DFT results

Calculations on Ag₂HgGeSe₄ (No. 121) with PET-OMAD-S (machine-learned potential) yield a C44 of 19.87 GPa, an isotropic Poisson ratio (VRH) of 0.386, a polycrystalline longitudinal sound velocity of 3.296 km/s, a transverse sound velocity vt of the polycrystalline aggregate of 1.423 km/s and a ΘD (elastic) of 161.8 K.
With PBEsol on HSE06 bands with spin–orbit coupling, we obtain for Sc3InN4 (I4/mmm) (-1% uniaxial strain along [001]) an orientation-averaged electron mobility at 300 K of 394.8 cm2/V·s, a μe along the stress axis at 300 K of 83.37 cm2/V·s, an average electron mobility perpendicular to the stress at 300 K of 550.5 cm2/V·s, an isotropically averaged hole mobility (T = 300 K) of 154.7 cm2/V·s, a μh along the stress axis at 300 K of 2.341 cm2/V·s and a μp (⊥ stress, avg., 300 K) of 230.9 cm2/V·s.
With PBEsol, we obtain for VReSb₄ (No. 8) an E_f of 0.07 eV atom⁻¹.
With r2SCAN, we obtain for Hf₂Ru₃Sn (No. 164) (remark: doubtful) an effective mass of electrons of 0.33 m0.
With PBEsol, we obtain for GaAl2PAs2 (Imm2) an E_f of -0.43 eV atom⁻¹.
Calculations on V₂In₃ (No. 12) with HSE06 yield a lowest zone-center optical phonon frequency (negative if imaginary) of 68.84 cm⁻¹.
With DD-r²SCANH, we obtain for Sc₂InYN₄ (No. 10) a computed lowest direct bandgap of 1.946 eV.
Calculations on InGa₃P₃As (No. 38) (uniaxial strain ∥ [001]: +0.5%) with GFN1-xTB (tight binding) (remark: without LO-TO splitting) yield a top zone-centre optical mode of 336 cm⁻¹.